Calculated properties

| Compound | Space group | Case | Theory | Result |
|---|---|---|---|---|
| ordered Ta0.5Nb0.5C | P-6 | biaxially strained by +2.4% in the (0001) plane | GGA-PBE | density of states within about 0.4 eV of the Fermi level 0.518 states/eV per atom |
| AgNbZrLi | Pmm2 | biaxially strained by -1% in the (100) plane | optB88-vdW | density of states within about 0.2 eV of the Fermi level 0.921 states/eV per atom |